DFT results

Compound & Space group & Case & Functional & Lowest q = 0 optical phonon frequency ν$_{opt}$ (minus sign if imaginary) [cm^-1] \\
\hline
monoclinic PdZrS$_{4}$ & No. 10 & -1.2% biaxial strain in the (100) plane & r²SCAN+rVV10 & -80.54 \\